Calculated properties

ZrPt₃TeSe₇ (P3m1), S replacing Se (SSe) (site 7 of 7), 1/21 substitution
functional: rVV10
remark: doubtful: the average over energy may be far from the value at the Fermi level itself, and can even change the other way
density of states within about 0.4 eV of the Fermi level: 0.321 states/eV per atom